When the band of the Si-O stretch of O bonded to Hf and Si (mixed with the Hf-O stretch of O bonded to Hf and Si; one mode per cell) at the reacting site before the step O-HfCl3* + H2 → O-HfHCl2* + HCl (earlier: HfCl4 binds at O-H and loses Cl as HCl) on OH-terminated α-cristobalite SiO<sub>2</sub>(101) with 4.9 single Si-OH groups per nm² (1.6 nm² cell) is calculated with HSE06-D3(BJ) (remark: not checked against measurements), the infrared intensity (per cell, field normal to the surface) is 330 km/mol.
We ran r2SCAN+rVV10 on the band of the Si-Cl stretch of Cl bonded to Si (one mode per cell) at the reacting site after the step GeCl4(g) → GeCl3* + Cl* (at two bonded surface atoms (bare Si and bare Si)) on H-terminated Si(110) (apart from the reaction site) (1.3 nm² cell) (remark: not checked against measurements; the product may have lower forms) and found that its infrared intensity (per cell, field normal to the surface) is 6.7 km/mol.